DFT results

Re3HfS4Te4 (R3m, #160)
functional: MACE-MPA-0 (machine-learned potential)
elastic stiffness constant C44: 17.37 GPa
ν (Hill average): 0.318
longitudinal wave speed cL in a polycrystal: 3.361 km s⁻¹
transverse sound velocity vt of the polycrystalline aggregate: 1.736 km s⁻¹
Debye temperature from elastic constants: 203.3 K

NaLiGeTeO6 (R3, #146), (0001) plane strained biaxially by +2%
functional: r2SCAN meta-GGA
volume: 11.7 A^3/atom

ZrPo (P63/mmc, #194)
functional: rev-vdW-DF2
theoretical VBM–CBM gap: 0.00 eV

Mn5Co6Ga (Cmmm, #65)
functional: DFT (PBEsol)
ΔHf: -0.07 eV per atom

Mg3Be2Se4Te (Imm2)
functional: DFT (PBEsol)
volume: 23.0 A^3/atom

NaHSe (P21/m), +1.5% shear strain between [001] and [010]
functional: DFT (PBEsol)
electron effective mass m*: 0.26 m₀

V4SnC2Se (P-6m2, #187)
functional: DFT (PBEsol)
ΔHf: -0.55 eV per atom

TaMo2Se2Te4 (P3m1)
functional: BEEF-vdW
volume: 26.5 A^3/atom

CaSnCl4 (C2/m, #12), (100) plane strained biaxially by +2.4%
functional: rev-vdW-DF2
theoretical lowest direct band-gap energy E_dir: 2.968 eV

cubic KZnF3
functional: HSE06@PBE
theoretical VBM–CBM gap: 6.29 eV

Pt2NbS6 (C2/m)
functional: PBEsol+DMFT
largest lasting magnetic moment of any d shell in the paramagnetic regime: 0.481 μ_B
largest unscreened (instantaneous) d-shell local moment: 1.692 μ_B
mass enhancement factor: 1.277

NdRh2Cd (Pmma, #51)
functional: HSE06 hybrid DFT
DOS within ~0.2 eV of EF: 0.493 states/eV per atom